Calculated properties

| compound | space group | case | functional | remark | adsorption energy E_ads of S at the r2SCAN level [eV] |
|---|---|---|---|---|---|
| tetragonal Al2CuRh3 | P4/mmm | - | DFT-r2SCAN | −1.91 eV and −2.45 eV on other faces | -2.68 |
| rhombohedral Cu9LaLi2 | R-3m | slab: large | DFT-r2SCAN | −2.99 eV and −2.42 eV on other faces | -2.43 |
| CuAu | Imma | (1110) surface | DFT-r2SCAN | - | -1.049 |
| orthorhombic Rh8Sr3B6 | Fmmm | - | DFT-r2SCAN | −2.45 eV on another face | -3.29 |
| half-Heusler TiCoSb | F-43m | - | DFT-r2SCAN | −2.01 eV on another face | -2.69 |
| (100)-oriented cubic NiU surface | I213 | slab: large | DFT-r2SCAN | - | -3.013 |
| Fe7Co4Ga | P4/mmm | (100) surface, slab: large | DFT-r2SCAN | - | -2.73 |